Simulation summary

The (31-1) surface of monoclinic Ag2TiO3 (silver titanium oxide) [C2/c, No. 15] (terminated by half a layer of O over half a layer of O and Ag) was studied in DFT-r2SCAN, where its filled surface states above valence top equals 0.10 eV and its tensile surface stress averaged over directions equals 0.4 N/m.
The (011) surface of Ag2NiGaF7 weberite (terminated by F (out of 3 F) over F, 2 F, AgNi2Ga, 2 F, F, 3 F and F, from the bulk band edges) was studied in r²SCAN+U, where its ionization potential equals 7.56 eV.
The (001) surface of triclinic Ba1 Fe2 O8 P2 [P1, No. 1] (terminated by Fe over O, from the bulk band edges) was studied in r²SCAN+U, where its ionization potential equals 5.36 eV.
The (100) surface of MgCu2-type YNi2 (terminated by half a layer of Y over 2 Ni) was studied in DFT-r2SCAN, where its outer atoms move out from slab middle (Y) equals -0.14 Å.